tetragonal manganese cobalt silicide Mn<sub>3</sub>Co<sub>4</sub>Si in I4/mmm
functional: r²SCAN
majority-minus-minority spin polarisation of the current: 100 %
smallest principal plasma frequency: 2.78 eV
free-carrier plasma frequency along the direction where it is highest: 2.94 eV
ρλ product: 17.9 10⁻¹⁶ Ω m²
ρλ along the best axis: 16.8 10⁻¹⁶ Ω m²
resistivity scaling figure of merit ρ<sub>0</sub> × λ (worst axis): 20.6 10⁻¹⁶ Ω m²

Heusler TiMnCo2 in Fm-3m
functional: r²SCAN
majority-minus-minority spin polarisation of the current: 94 %
smallest principal plasma frequency: 3.72 eV
free-carrier plasma frequency along the direction where it is highest: 3.72 eV
ρλ product: 16.4 10⁻¹⁶ Ω m²
ρλ along the best axis: 16.4 10⁻¹⁶ Ω m²
resistivity scaling figure of merit ρ<sub>0</sub> × λ (worst axis): 16.4 10⁻¹⁶ Ω m²